We ran LAK on r²SCAN geometries on an In atom (bonded to 5 O at 2.02 to 2.26 Å) (the lower in coupling of 2 such) in amorphous InGaZnO4 (cooled at 3 K/ps) (defect-free, quenched sample 5) (remark: such values missed their lab check, which had only other elements; a learned potential made the glass; the sign means little, as η is near 1) and found that its QCC C_Q for In-115 is -71 MHz.